DFT results

rev-vdW-DF2//r²SCAN+rVV10 predicts that the etch step (*Ge)2GeBr2 + F(g) → (*Ge)GeBr2F + *Ge• (F• breaking the Ge-Ge back bond; once the site has reacted with 1 Br2) on germanium (100)-(2×1) with a single bromine on each dimer atom (surface area of 1.28 nm² per cell) (remark: not checked against measurements; includes the strain of a crowded layer; its electronic state is in doubt; one ligand starts as a bridge to another atom; other bonds change too) has a reaction energy relative to the separated reactants of -4.36 eV.

LDA on r²SCAN+rVV10 geometries gives (0001)-oriented wurtzite Al0.67Sc0.33N between shorted (110)-oriented molybdenum electrodes (8 cation planes thick, ordered alloy with zigzag chains of the rarer cation, bcc Mo strained to fit the film, abrupt single-domain model, with Sc in place of all the outermost cations at its top interface, polarized away from the top interface) (remark: the same calculation in HSE06 missed its lab check; carriers spilled into the film in r2SCAN+rVV10, so barriers and fields reflect a pinned band edge, not the interface) an electron injection barrier at the electrode from which the polarization points away of -0.46 eV, an n-type Schottky barrier with polarisation pointing towards the interface of 1.29 eV, a hole Schottky barrier height with polarization pointing away from the interface of 3.40 eV and an EF − EV at the interface that the polarisation points towards of 1.65 eV.